- vanadium(III) nitride (space group Fm-3m, #225), mode I cleavage on (110), separated between two adjacent mixed V–N layers, originally 1.45 Å apart: RPBE on rescaled r2SCAN geometries (remark: not checked against measurements; a lower magnetic state may have been missed; may be of another magnetic state; in r2SCAN the structure is unstable, or nearly so, even before it's strained; may depend on the slab's thickness) relaxed work of separation W_sep in the 1×1 surface cell (both surfaces combined) 3.14 J/m²
- hafnium(IV) silicate (space group I41/amd, #141), cerium-for-hafnium substitution (Ce_Hf): DD-RSH-CAM (remark: not checked against measurements) zero-phonon line (ZPL) for hole capture at q = -1 4.98 eV, Franck-Condon shift d_FC for capture of a hole by a center of charge -1 1.08 eV, ⟨ħω⟩ (h⁺ capture, initial q = -1) 89 meV, lower limit on the Huang–Rhys factor for hole capture by a center of charge -1 12.2, classical barrier for nonradiative hole capture in charge state -1 3.50 eV, peak emission energy E_em for hole capture at charge -1 (if radiative) 3.90 eV
- monoclinic hafnium(IV) oxide (space group P21/c, #14), yttrium-for-hafnium substitution next to a titanium-for-hafnium substitution (Y_Hf–Ti_Hf), charge 0, spin 1/2, about C1 symmetry, nucleus: O with 3 Hf at 2.16 to 2.19 Å and 1 O at 2.26 Å, with the most spin: PBEsol on HSE06 geometries (remark: a lower, rearranged state exists) a_iso(¹⁷O) -33.2 MHz, anisotropic part b of the ¹⁷O hyperfine interaction (A∥ = a_iso + 2b) -79.7 MHz, ¹⁷O quadrupole coupling constant -7.37 MHz, site spin magnetisation (Voronoi-cell integration) 0.509 electrons
- ditantalum carbide (space group P-3m1, #164), chromium-for-tantalum substitution (Cr_Ta), Δμ_i ≤ 0 and vacancy E_f ≥ 0 as the only bounds on the rich limits, no limits from other compounds: DFT-r2SCAN (remark: not checked against measurements) Cr impurity formation energy in the Ta-rich limit, referenced to bulk Cr 1.67 eV, Cr impurity formation energy in the C-rich limit, referenced to bulk Cr 0.57 eV
- TaN(001)/amorphous SiO2/TaN(001) with an excess of 4.0 O atoms nm⁻², O on N's site (in the electrode's outer plane; nearest its centre are O at 0.0 Å, Ta at 2.2 Å and Ta at 2.3 Å) in a stack: PBEsol on r2SCAN geometries (remark: atoms' shifts narrowly missed their lab check; one small model of the interface) defect-induced initial-state Ta 4f core-level shift for one atom 2.2 Å from the defect center 0.14 eV, initial-state ΔBE(Ta 4f) due to the defect (single atom, lower ΔBE of 2 site types 2.3 Å from defect center) -0.20 eV, initial-state Ta 4f core-level shift (CLS) in binding energy due to the defect for a single atom at 2.3 Å from its centre (higher in value of 2 inequivalent sites there) 0.09 eV, defect-induced initial-state Ta 4f core-level shift for one atom 2.4 Å from the defect center -0.03 eV, defect-induced initial-state Ta 4f core-level shift for one atom 2.6 Å from the defect center -0.24 eV, defect-induced initial-state O 1s core-level shift for one atom 2.9 Å from the defect center 0.07 eV
- (0001)-oriented wurtzite AlN between short-circuited (110)-oriented NiAl electrodes, 8 cation planes thick, CsCl-type NiAl strained to fit the film, abrupt single-domain model, polarized from bottom to top, with one N moved from the film's outermost layer into the electrode at the bottom interface, one per 42 Å², neutral cell, planes counted from the interface that the polarization points away from: r2SCAN+rVV10 (remark: not checked against measurements; the electrode is strained by up to 6.0%; an electrode reconstructed) average Bader charge of the cations in cation plane 7 2.39 e, average Bader charge of the cations in cation plane 8 2.28 e
- amorphous SiOₓ with x = 1.75 (modelled as Si40O70), one He atom, at one cell's bottleneck, in a ring of 7 Si and 7 O atoms, centred 2.07 Å from the nearest atom of the undisturbed glass, closest contact He to O 2.28 Å, at the transition state: r2SCAN+rVV10 (remark: the glass is a bond-switching model) Bader charge on He -0.02 e, maximum atomic displacement of the glass 0.27 angstrom, strain energy of the glass network 0.10 eV
- clean Ge(001)-2x1, reaction Ge2H6(g) → Ge2H5* + H* (dissociative adsorption; Ge2H5 goes to the Sn atom and H to the Ge atom) at neighbouring atoms of two dimers in one row (bare Ge and bare Sn), in-plane supercell area 2.56 nm²: r2SCAN+rVV10 interatomic distance of the newly created Ge-Sn bond in the reaction product 2.61 angstrom, interatomic distance of the newly created H-Ge bond in the reaction product 1.55 angstrom
- amorphous In-Ga-Zn oxide (In:Ga:Zn = 10:1:1), O vacancy (charge +1; the missing O was bonded to 2 In and 1 Ga; nearest metals In at 1.8 Å, In at 2.2 Å, Ga at 2.8 Å, In at 3.2 Å and In at 3.5 Å): HSE06 on r2SCAN geometries (remark: not checked against measurements; a learned potential made the glass; it may ionize in a larger cell; this form is never the stable one in HSE06) standard deviation of the complete electron paramagnetic resonance line shape from hyperfine coupling to indium, gallium and hydrogen nuclei 477.1 mT, standard deviation σ of the entire In, Ga and H hyperfine pattern in ESR after removing the nucleus with the largest contribution 21.0 mT, spin delocalization (participation ratio, fraction of the ~180-atom cell) 0.027
- La at the Σ7 (321)/[-111] symmetric tilt GB in bcc Mo, solute coverage of one atom per 0.93 nm²: DFT-r2SCAN (remark: only its sign was checked against measurements) Rice-Wang ΔW_sep per solute, most favorable free-surface site on either side of the fracture (< 0 embrittling) -2.74 eV, change in ideal work of separation per area, solute in its most stable free-surface site on either side -0.47 J/m²
- hydroxyl-terminated beta-Ga2O3 (010) surface carrying 5.8 OH/nm² at terminal sites and 5.8 OH/nm² at bridging sites, Ga atom (in C2H6GaO3; bonded to O and C, and to 2 O of the surface) of the adsorbed product of the step O-GaMe2* + O3 → O-GaMe(OOOMe)* (earlier: GaMe3 binds at O-H and loses Me as CH4), 0.73 nm⁻² coverage: PBEsol ΔSCF on r2SCAN+rVV10 geometries (remark: its lab check passed, but had no case like this; its calibration, in a metal, may not carry over; the product may have lower forms) BE(Ga 2p3/2) relative to E_vac of the surface prior to adsorption (single-line experimental calibration) 1122.73 eV
- rutile TiO2 (space group P42/mnm), Pt on Ti's site, charge -1, spin 1/2, about D2h symmetry, nucleus: O with 3 Ti at 1.95 Å, 4.55 Å from the atom with the most spin, mean of 2 alike: r2SCAN on HSE06 geometries (remark: in a test radical the isotropic part was over 25% off the all-electron value) a_iso(¹⁷O) -1.77 MHz, anisotropic part b of the ¹⁷O hyperfine interaction (A∥ = a_iso + 2b) -1.20 MHz